Calculated properties

According to DD-PBE0 on HSE06 geometries, Si on Hf's site next to Ti on Hf's site in monoclinic HfO2 (space group P21/c) (charge -1, spin 1/2, about C1 symmetry, nucleus: Hf with 7 O at 2.06 to 2.24 Å, 3.34 Å from the atom with the most spin) (remark: hardly checked against measurements for such a metal; the isotropic part lacks core polarization) has a ¹⁷⁷Hf Fermi contact hyperfine interaction of 4.71 MHz and an axial part (A∥ − A_iso)/2 of the ¹⁷⁷Hf hyperfine tensor of -0.15 MHz.
According to DFT (r2SCAN), bismuth diffusing by the vacancy mechanism in divanadium nitride (space group P-31m, trigonal) (on V's site, paired with a vacancy of V) (remark: not checked against measurements; the host rearranges differently round the pair and the lone vacancy) has an impurity–vacancy binding energy (positive if attractive) of 3.11 eV.
According to DFT (r2SCAN), F at the [1-100](11-23) STGB in hcp Ru (tilt axis [1-100], boundary plane (11-23)) (most stable interstitial site, one solute atom per 0.83 nm²) (remark: this method missed its lab check) has a segregation energy relative to a substitutional site in bulk Ru (negative = favorable segregation) of -1.74 eV.
According to transition-state theory on RPBE with r²SCAN+rVV10's prefactor, an individual Zr atom on the (111) surface of Cu (remark: the same calculation in r2SCAN+rVV10 missed its lab check on barriers; functionals disagree on its spin; only a scale, as the barrier is under 3 kT) has a rate constant k_hop(25 °C) per path, easiest direction of 5.7e+11 s⁻¹, a rate constant k_hop(100 °C) per path, easiest direction of 6.9e+11 s⁻¹, a rate constant k_hop(250 °C) per path, easiest direction of 8.5e+11 s⁻¹ and a rate constant k_hop(400 °C) per path, easiest direction of 9.6e+11 s⁻¹.
At the HSE06 ΔSCF on r²SCAN+rVV10 geometries level, a Cl atom (in Cl4Si2; bonded to Si; one of 2 alike) of reacted Si2Cl6 (split into Cl4Si2 (on Ga and N) and 2 × Cl (on Ga)) on bare (10-10) face of GaN (coverage 1.01 per nm²) (remark: its lab check passed, but had no case like this; other products may be lower) shows a Cl 2p3/2 BE (vs. E_vac of the adsorbate-free surface, one-point calibration to experiment) of 204.95 eV.
According to transition-state theory on HSE06-D3(BJ)//r²SCAN+rVV10, the etch step (*NH)2(*O)Si(OH) + HCl(g) → (*NH)2(*O)SiCl + H2O(g) (HCl replacing OH) on amorphous Si2N2O surface with 1.7 NH2/nm², 3.4 OH/nm² and 3.4 NH/nm² (at the Si that starts bonded to O at 1.62, O at 1.66, N at 1.70 and N at 1.73 Å, whose 1.62 Å bond breaks, 1.18 nm² cell) (remark: r2SCAN+rVV10 missed its lab check on barriers; a proton is already shared or passed in the adsorbed state; its edge-sharing tetrahedra may be unusually reactive; one patch of a glass that a learned potential made; one site of one small amorphous model; the surface is metastable, as it has a lower form) has a log10 k (k in s⁻¹, reaction from the adsorbed state, 25 °C) of -16.3, a log10 k (k in s⁻¹, reaction from the adsorbed state, 250 °C) of -3.7 and a log10 k (k in s⁻¹, reaction from the adsorbed state, 600 °C) of 3.1.
According to rev-vdW-DF2//r²SCAN+rVV10, the reaction H2O(g) → O(surface) + H2(g) on reconstructed C54 TiSi2(001) slab with 15.3 O per nm² adsorbed (1.57 nm² cell) (remark: not checked against measurements; a rebuilt layer, which a real surface needn't reach) has a mean energy change of the reaction on going from zero to this coverage of -1.70 eV.
At the RPBE//rev-vdW-DF2 level, the reaction Ir(EtCp)(chd)* → Ir(chd)* + (EtCp)* on Ir(211) precovered with 7.7 NH per nm² (1.82 nm² cell, chd: 1,3-cyclohexadiene) (remark: an adsorbate's ring lies on the surface, and has nearly left its metal; the reactant is unbound in this method, so this means little) shows an energy barrier for the surface reaction from the adsorbed initial state of 0.42 eV.
At the optB88-vdW//rev-vdW-DF2 level, MoF5 on Si-terminated Mo3Si(110) with 8.9 preadsorbed Si atoms per nm² (1.35 nm² cell) (remark: the same calculation in rev-vdW-DF2 missed its lab check on clean surfaces; an adsorbed state may be short-lived) shows a ΔΔE_ads vs. clean surface (positive = weaker binding) of 0.93 eV.
At the r²SCAN+rVV10 level, one N2 molecule in HfAl2O5 in the amorphous state (at one cell's lowest site, centred 0.67 Å from the nearest atom of the undisturbed glass, closest contact N to Al 2.02 Å, at rest) (remark: a learned potential made the glass; bonds of the glass change; for the intact gas, which may also react with the glass) shows a net Bader charge on the molecule of -0.18 e, a length of the intramolecular bond (r_intra) of 1.115 Å, a maximum displacement magnitude among the glass matrix atoms of 2.80 Å, a strain energy stored in the glass of 0.49 eV and a residual strain energy E_strain after removing the gas of 0.14 eV.
According to HSE06-D3(BJ)//r²SCAN+rVV10, the etch step *OH + *OH → *O + H2O(g) (H2O forming from OH and a neighbouring OH; once the site has reacted with 2 HBr) on clean bixbyite Y2O3(111) surface (1.94 nm² cell) (remark: not checked against measurements; a better way to the gas may need less) has an energy required to desorb the volatile reaction product of 1.32 eV.
According to HSE06 on r²SCAN geometries, an O atom (bonded to 2 In and 2 Zn; to 1 In and 2 Zn without the defect; 3.11 Å from the defect) at an O vacancy (charge 0; the missing O was bonded to 2 In and 2 Zn; nearest metals In at 1.4 Å, Zn at 1.7 Å, In at 2.6 Å, Zn at 2.7 Å and Zn at 3.0 Å) in In-Zn-O in the amorphous phase (In:Zn at. ratio 1:1) (remark: such values missed their lab check; a learned potential made the glass; it may ionize in a larger cell) has a C_Q(¹⁷O) of 1.72 MHz.
According to PBEsol with a finer k-mesh on r²SCAN+rVV10 geometries, a short-circuited Pt(111)/Hf0.5Zr0.5O2(111)/Pt(111) capacitor with the film in the ferroelectric Pca2_1 phase (6 cation planes thick, ordered alloy, fcc Pt strained to fit the film, abrupt single-domain model, polarization counted from cubic fluorite, with 1/2 O removed and 1/2 N added for each outermost cation at its top interface, at the top electrode) (remark: the same calculation in r2SCAN+rVV10 missed its lab check; an electrode reconstructed; includes any change in the interface's bonding) has a change in electron barrier height on polarisation reversal (pointing away from the electrode minus towards it) of -0.08 eV.
According to G0W0@ωB97X-D3(BJ)//ωB97X-D3(BJ), gaseous CoOBr (name: bromooxocobalt) (remark: not checked against measurements) has an EB of occupied level 13 (numbered from the HOMO, degenerate levels grouped) of 16.3 eV, an EB of occupied level 14 (numbered from the HOMO, degenerate levels grouped) of 23.8 eV, an EB of occupied level 15 (numbered from the HOMO, degenerate levels grouped) of 27.8 eV and an EB of occupied level 16 (numbered from the HOMO, degenerate levels grouped) of 30.2 eV.
At the PBEsol on rescaled r²SCAN geometries level, a free-standing (100) slab, 1.24 nm thick, of cobalt disilicide (space group Fm-3m, cubic) (9 atomic layers, both faces Si-terminated, with 7.1 O atoms/nm² adsorbed in an ordered layer on the top face) (remark: this method missed its lab check on elements' work functions) shows a work function Φ averaged over both faces of 4.88 eV.
According to DFT (r2SCAN), a near-interface Si dangling bond with three O back-bonds at SiO2/Si(001) (3.1 Å into the amorphous SiO2 from interface 1, total charge 0, reaction: Si-H + H2O → Si-OH + H2) (remark: one path at one site in one model; not checked against measurements) has an Ea,fwd of 1.69 eV, a reverse reaction barrier of 2.42 eV and a reaction energy of -0.73 eV.